Simulation summary

zinc-blende gallium phosphide, interstitial gallium, charge 0, spin 1/2, about Cs symmetry, nucleus: P with 5 Ga at 2.37 to 2.62 Å, 2.43 Å from the atom with the most spin, mean of 2 alike
functional: PBEsol on HSE06 geometries
remark: this charge is never the stable one; the state is in doubt; the isotropic part lacks core polarization; in a test radical the isotropic part was over 25% off the all-electron value
isotropic ³¹P hyperfine coupling a: 183 MHz
axial ³¹P hyperfine coupling b (A∥ = a + 2b): 7.97 MHz

zinc-blende indium phosphide [F4̄3m, No. 216], oxygen-on-phosphorus substitution, charge 0, spin 1/2, about Td symmetry, nucleus: P with 4 In at 2.56 Å, 7.23 Å from the atom with the most spin, mean of 12 alike, the higher in isotropic coupling's size of 2 such
functional: DFT-HSE06
remark: the isotropic part lacks core polarization
isotropic ³¹P hyperfine coupling a: 3.34 MHz
axial ³¹P hyperfine coupling b (A∥ = a + 2b): 0.42 MHz